Computed values

Calculations on zirconium trialuminide (space group I4/mmm) (0.2 at.% excess Al, D023 structure) with PBEsol + dilute-defect thermodynamics (remark: the same calculation in r2SCAN missed its lab check on diffusion in compounds; may not be converged with the cell's size) yield an Arrhenius activation energy of D_c for the Zr antisite-vacancy pair at 300 °C, including defect formation and migration of 7.68 eV.